Calculated properties

When an O atom (in CO; bonded to C, and to 2 W of the surface) of the adsorbed product of the step Mo(CO)6 → Mo(CO)5* + CO* on clean W(110) (θ = 0.88 nm⁻²) is calculated with PBEsol ΔSCF on r2SCAN+rVV10 geometries (remark: not checked against measurements; the product may have lower forms), the O 1s XPS chemical shift (work function of the adsorbate-free surface added) from O bound to C in gas-phase molybdenum hexacarbonyl is -2.87 eV. We ran r2SCAN ΔSCF on HSE06 geometries on an O atom (bonded to 1 H at 0.98 Å, 1 Ga at 1.84 Å and 1 Zn at 1.99 Å; bonded to the added H; 1.7 Å into the amorphous InGa3Zn2O8 from the interface) at a Ga vacancy with added 2 H (charge -1; 2.4 Å into the amorphous InGa3Zn2O8 from the interface) in a stack of a-Al2O3 on a-InGa3Zn2O8 (remark: atoms' shifts narrowly missed their lab check; one small model of the interface; includes a wider rearrangement of the stack) and found that its O 1s BE shift (reference: mean peak position inside the amorphous InGa3Zn2O8, defect absent) is 0.33 eV. We ran r2SCAN ΔSCF on an O atom (neighbours Ga at 1.81 Å (which has 3 O), Ga at 1.91 Å (4 O), In at 2.22 Å (5 O); 3.14 Å from the defect) at an O vacancy (charge +2; the missing O was bonded to 1 In and 1 Ga; nearest metals In at 2.4 Å, Ga at 2.5 Å, In at 3.0 Å, Ga at 3.3 Å and Zn at 3.3 Å) in amorphous InGaZnO4 of low density (4.75 g/cm³) (remark: not checked against measurements; a learned potential made the glass; includes a lasting rearrangement of the glass; without the cell's charged background, about 0.2 eV higher per unit of positive charge) and found that its O 1s core-level binding energy shift relative to the O average in the defect-free film is 1.11 eV. When the O-O pair (O_C–O_C) in 4H-SiC (4H polytype, charge 0, on the C site with 4 Si at 1.88 to 1.90 Å, atom: O with 2 Si at 1.67 to 1.72 Å, part of the defect) is calculated with PBEsol ΔSCF on r2SCAN geometries (remark: such values missed their lab check), the O 1s BE shift referenced to the oxygen-on-carbon defect with charge +2 is -2.79 eV. When an O atom (bonded to H and C, and to Hf of the surface; donating an H bond to O) of intact adsorbed BuOH on hydroxylated monoclinic HfO2(-111) surface (2.3 terminal OH/nm², 2.3 bridging OH/nm²) (θ = 0.76 nm⁻²) is calculated with PBEsol ΔSCF on r2SCAN+rVV10 geometries (remark: not checked against measurements), the core-level O 1s binding-energy shift (relative to O bonded to H and C in gaseous BuOH) is -0.77 eV. We ran LAK ΔSCF on r2SCAN geometries on an O atom (neighbours In at 2.04 Å (which has 5 O), In at 2.24 Å (5 O), In at 2.26 Å (6 O), In at 2.29 Å (7 O); 2.7 Å from the defect) at an O vacancy (charge 0; the missing O was bonded to 4 In; nearest metals In at 1.6 Å, In at 1.8 Å, In at 2.4 Å, In at 2.5 Å and In at 3.7 Å) in amorphous form of In2O3 (remark: not checked against measurements; a learned potential made the glass) and found that its O 1s core-level binding energy shift relative to the O average in the defect-free film is 0.36 eV. We ran LAK ΔSCF on r2SCAN geometries on an O atom (neighbours Ga at 1.88 Å (which has 4 O), Ga at 1.89 Å (4 O), In at 2.27 Å (5 O); 2.92 Å from the defect) at an O vacancy holding one H (charge +1; as H on metal; the missing O was bonded to 2 In and 1 Ga; nearest metals Ga at 1.9 Å, In at 2.2 Å, In at 2.4 Å, Ga at 3.0 Å and Ga at 3.4 Å) in amorphous ternary oxide containing indium and gallium in a mole ratio of 1 to 2 (remark: not checked against measurements; a learned potential made the glass; without the cell's charged background, about 0.2 eV higher per unit of positive charge) and found that its O 1s core-level binding energy shift relative to the O average in the defect-free film is 0.51 eV. We ran HSE06 ΔSCF on an O atom (bonded to 1 Si at 1.58 Å and 1 In at 1.98 Å with an angle of 141°; 2.1 Å into the amorphous SiO2 from the interface) in a stack of amorphous SiO2 on amorphous InGaZnO4 (remark: atoms' shifts narrowly missed their lab check; one small model of the interface; includes this model's interface dipole) and found that its O 1s chemical shift from the average binding energy in the bulk-like region of the amorphous InGaZnO4 is -0.26 eV. When the O atom (of those within 4 Å) whose 1s level changes most at an O vacancy (charge +2) in In-Ga-Zn oxide (amorphous, 1:3:2 metal atomic ratio) is calculated with r2SCAN ΔSCF (remark: not checked against measurements; a learned potential made the glass; without the cell's charged background, about 0.2 eV higher per unit of positive charge; some sites include a lasting rearrangement of the glass), the O 1s core-level shift (CLS) averaged over 19 sites and referenced to the mean O binding energy in the defect-free film is 0.32 eV, the Eb(O 1s, lowest of 19 sites) − Eb(O 1s, defect-free film mean) is -0.66 eV, the XPS binding-energy shift of O 1s from the oxygen average in the defect-free film (highest value among 19 sites) is 0.90 eV, the chemical shift of the O 1s binding energy with respect to its average in the defect-free film, averaged over the 5 O atoms bound to 2 Ga and 1 Zn is -0.02 eV, the site-averaged O 1s CLS in 3-fold gallium coordination (3 sites, site BE minus mean O BE in the defect-free film) is 0.44 eV and the chemical shift of the O 1s binding energy with respect to its average in the defect-free film, averaged over the 3 O atoms bound to 1 In and 2 Ga is 0.50 eV. When an O atom (neighbours In at 2.14 Å (which has 5 O), In at 2.19 Å (6 O), In at 2.23 Å (6 O), In at 2.26 Å (6 O); 2.36 Å from the defect) at an O vacancy (charge +2; the missing O was bonded to 2 In and 1 Ga; nearest metals In at 2.1 Å, Ga at 2.5 Å, In at 2.6 Å, In at 3.2 Å and In at 3.3 Å) in amorphous ternary oxide containing indium and gallium in a mole ratio of 1 to 1 is calculated with r2SCAN ΔSCF (remark: not checked against measurements; a learned potential made the glass; includes a lasting rearrangement of the glass; without the cell's charged background, about 0.2 eV higher per unit of positive charge), the O 1s core-level binding energy shift relative to the O average in the defect-free film is 0.41 eV. When a N-for-O substitution in β-Ga2O3 (charge -1, on the O site with 4 Ga at 1.87 to 2.07 Å, atom: O with 4 Ga at 1.84 to 2.15 Å, 2.7 Å from the defect) is calculated with PBEsol ΔSCF on r2SCAN geometries (remark: such values missed their lab check), the O 1s BE shift referenced to the same crystallographic site in the pristine host is -0.66 eV and the ΔEB(O 1s) relative to the perfect-crystal O site average is -0.55 eV. We ran r2SCAN ΔSCF on HSE06 geometries on an O atom (bonded to 2 Si at 1.62 Å with an angle of 149°; 5.3 Å into the amorphous SiO2 from the interface) in a stack of nitrided SiO2 on (001) silicon (remark: atoms' shifts narrowly missed their lab check; one small model of the interface) and found that its O 1s chemical shift from the average binding energy in the bulk-like region of the amorphous SiO2 is 0.15 eV. We ran LAK ΔSCF on r2SCAN geometries on an O atom (bonded to 1 Ti at 1.92 Å and 2 Zr at 2.01 to 2.07 Å; 1.9 Å into the orthorhombic Hf0.5Zr0.5O2 from the electrode's outer plane that the polarization points away from) in a stack of TiN(111)/o-Hf0.5Zr0.5O2/TiN(111) capacitor with 5.6 excess O atoms/nm² (remark: atoms' shifts narrowly missed their lab check; one small model of the interface; the oxide has a head-to-head domain wall; the shift's zero is unsure by a few tenths of an eV) and found that its O 1s XPS chemical shift referenced to the mean line of atoms 3 to 5.5 Å from the metal in orthorhombic Hf0.5Zr0.5O2 is -1.47 eV. We ran HSE06 ΔSCF on an O atom (bonded to 2 Si at 1.63 to 1.65 Å with an angle of 120°; 5.2 Å from the defect's centre; 1.9 Å into the Si from the interface) at interstitial H (charge 0; spin moment 1 μB; 0.4 Å into the Si from the interface) in a stack of Si4O5N2 on Si(001) (remark: atoms' shifts narrowly missed their lab check; one small model of the interface; the mean of any spin-split line) and found that its O 1s binding energy shift with respect to the same atom without the defect is 0.01 eV. We ran HSE06 ΔSCF on an O atom (bonded to 2 Si at 1.60 to 1.70 Å with an angle of 152°; 2.3 Å from the defect's centre; 1.0 Å into the amorphous SiO2 from the Si/SiO2 interface at the channel's upper face) at interstitial H (charge -1; 0.9 Å into the amorphous SiO2 from the Si/SiO2 interface at the channel's upper face) in a stack of HfO2/SiO2 on Si(001) (remark: atoms' shifts narrowly missed their lab check; one small model of the interface) and found that its O 1s BE shift vs. the mean BE inside defect-free a-SiO2 on the channel's top surface is -1.73 eV. We ran r2SCAN ΔSCF on an O atom (neighbours Ga at 1.87 Å (which has 4 O), Ga at 1.92 Å (4 O), Ga at 1.92 Å (4 O); 2.65 Å from the defect) at an O vacancy holding one H (charge +1; as H on metal; the missing O was bonded to 2 In and 2 Ga; nearest metals Ga at 2.1 Å, In at 2.2 Å, In at 2.2 Å, Ga at 2.4 Å and In at 3.5 Å) in In-Ga-Zn oxide (amorphous, 3:2:1 metal atomic ratio) (remark: not checked against measurements; a learned potential made the glass; without the cell's charged background, about 0.2 eV higher per unit of positive charge) and found that its O 1s core-level binding energy shift relative to the O average in the defect-free film is 1.13 eV. We ran LAK ΔSCF on r2SCAN geometries on an O atom (neighbours Ga at 1.84 Å (which has 4 O), Zn at 1.95 Å (4 O), In at 2.19 Å (6 O); 3.5 Å from the defect) at an O vacancy holding one H (charge -1; as H on metal; the missing O was bonded to 1 In, 1 Ga and 2 Zn; nearest metals In at 1.9 Å, Ga at 1.9 Å, Zn at 2.4 Å, Zn at 2.4 Å and Zn at 3.4 Å) in In-Ga-Zn oxide (amorphous, 2:1:3 metal atomic ratio) (remark: not checked against measurements; a learned potential made the glass; it may ionize in a larger cell; metals trap two of the electrons, and in HSE06 such forms are almost never as stable as charge +1; without the cell's charged background, about 0.2 eV higher per unit of positive charge) and found that its O 1s core-level binding energy shift relative to the O average in the defect-free film is -0.07 eV. We ran HSE06 ΔSCF on r2SCAN geometries on an O atom (neighbours Zn at 2.02 Å (which has 4 O), Zn at 2.04 Å (4 O), In at 2.13 Å (5 O), In at 2.57 Å (6 O), In at 2.62 Å (5 O); 1.77 Å from the defect) at an O vacancy (charge +2; the missing O was bonded to 3 In and 1 Zn; nearest metals In at 2.0 Å, In at 2.2 Å, In at 2.6 Å, Zn at 2.8 Å and Zn at 2.9 Å) in amorphous ternary oxide containing indium and zinc in a mole ratio of 1 to 3 (remark: not checked against measurements; a learned potential made the glass; includes a lasting rearrangement of the glass; without the cell's charged background, about 0.2 eV higher per unit of positive charge) and found that its O 1s core-level binding energy shift relative to the O average in the defect-free film is -0.02 eV. We ran r2SCAN ΔSCF on an O atom (neighbours Zn at 1.99 Å (which has 4 O), In at 2.05 Å (4 O), In at 2.12 Å (5 O), Zn at 2.12 Å (4 O); 3.0 Å from the defect) at an O vacancy (charge 0; the missing O was bonded to 1 In, 1 Ga and 1 Zn; nearest metals Ga at 1.6 Å, Zn at 1.6 Å, In at 2.0 Å, In at 3.5 Å and Ga at 3.6 Å) in In-Ga-Zn oxide (amorphous, 2:1:2 metal atomic ratio) (remark: not checked against measurements; a learned potential made the glass) and found that its O 1s core-level binding energy shift relative to the O average in the defect-free film is -0.28 eV. We ran PBEsol ΔSCF on r2SCAN+rVV10 geometries on an O atom (in OH; bonded to H, and to 3 Mo of the surface; one of 2 alike) of reacted H2O2 (split into 2 × OH (on Mo)) on Mo(110)-(2×1) with 0.5 ML of O in threefold hollow sites (θ = 0.89 nm⁻²) (remark: not checked against measurements; other products may be lower) and found that its O 1s core-level shift (CLS) referenced to gas-phase H2O2 (O bonded to H and O) after addition of the adsorbate-free substrate's work function is -3.57 eV. When an O atom (neighbours Ga at 1.87 Å (which has 5 O), Ga at 1.92 Å (3 O), Zn at 1.93 Å (4 O); 3.07 Å from the defect) at an O vacancy (charge 0; the missing O was bonded to 3 Ga; nearest metals Ga at 1.6 Å, Ga at 1.7 Å, Ga at 2.4 Å, Ga at 2.8 Å and Zn at 3.1 Å) in amorphous ternary oxide containing gallium and zinc in a mole ratio of 2 to 1 is calculated with HSE06 ΔSCF on r2SCAN geometries (remark: not checked against measurements; a learned potential made the glass; includes a lasting rearrangement of the glass), the O 1s core-level binding energy shift relative to the O average in the defect-free film is -1.20 eV. We ran HSE06 ΔSCF on an O atom (bonded to 1 H at 1.00 Å, 1 Zn at 2.11 Å and 2 In at 2.17 to 2.21 Å; bonded to the added H; 7.3 Å into the amorphous In3GaZn2O8 from the interface) at an O vacancy with added 2 H (charge +2; 6.0 Å into the amorphous In3GaZn2O8 from the interface) in a stack of a-Al2O3 on a-In3GaZn2O8 (remark: atoms' shifts narrowly missed their lab check; one small model of the interface; includes a wider rearrangement of the stack; the passivant doesn't stay bonded at the defect) and found that its O 1s binding energy shift with respect to the same atom without the defect is 2.84 eV. We ran PBEsol ΔSCF on r2SCAN geometries on a Cu-for-Al substitution in corundum (Al2O3) (charge -2, atom: O with 3 Al at 1.78 to 1.87 Å and 1 Cu at 1.93 Å, 1.9 Å from the defect) (remark: such values missed their lab check) and found that its O 1s core-level shift relative to the perfect crystal is -1.31 eV. When an O atom (bonded to 1 H at 0.97 Å and 2 Hf at 2.12 to 2.15 Å; bonded to the added H; 0.6 Å into the monoclinic HfO2 from the interface) at an O vacancy with added 2 H (charge +2; 0.9 Å into the monoclinic HfO2 from the interface) in a stack of monoclinic HfO2(001) slab supported on non-crystalline SiO2 is calculated with PBEsol ΔSCF on HSE06 geometries (remark: atoms' shifts narrowly missed their lab check; one small model of the interface), the O 1s binding energy shift with respect to the same atom without the defect is 2.84 eV, the O 1s initial-state shift referenced to the same atom without the defect is 2.05 eV and the final-state relaxation contribution to the O 1s BE shift vs. the same atom with no defect is 0.79 eV.